Q: What does r²SCAN give for a substitutional Zn impurity at the Al site (ZnAl) in trigonal SrAl₂Si₂ (P3̄m1) (1 in every 12 substituted)?
A: The substitution energy is 0.49 eV.

Task: estimate the revPBE+D3(BJ) result for Sn substituting for Sb in Ga3As2Sb (P3m1) (1 in 4) (remark: doubtful: it includes the strain energy of another functional's geometry).
Answer: substitution energy 0.48 eV

Task: estimate the RPBE+D3 result for a substitutional S impurity at the Se site (SSe) (site 2 of 3) in trigonal ordered GaTe₀.₂₅Se₀.₇₅ (P3m1) (1 in every 12 substituted) (remark: doubtful: it includes the strain energy of another functional's geometry).
Answer: substitution energy -0.11 eV

Task: estimate the r²SCAN result for a substitutional Bi impurity at the Sn site (BiSn) in tetragonal SnSi₅ (I4̄m2) (1 in every 5 substituted) (remark: doubtful: it includes the strain energy of another functional's geometry).
Answer: substitution energy 1.20 eV

Task: estimate the SevenNet-l3i5 (machine-learned potential) result for a substitutional F impurity at the O site (FO) (next to 2 Ti) in orthorhombic Ba₃ZrTi₂O₉ (Cmm2) (1 in every 18 substituted).
Answer: substitution energy -0.70 eV

Q: What does SCAN give for B substituting for Al (site 3 of 3) in CoAg2Al3 (P3m1) (1 in 12) (remark: doubtful: it includes the strain energy of another functional's geometry)?
A: The substitution energy is 1.88 eV.

Task: estimate the PBEsol result for In substituting for Zn in Li2ZnGe (F-43m) (1 in 8).
Answer: substitution energy 1.06 eV

Q: What does r2SCAN+D3(BJ) give for a substitutional N impurity at the O site (NO) (site 5 of 6) in trigonal MgCdZnO₃ (P3m1) (1 in every 18 substituted)?
A: The substitution energy is 5.05 eV.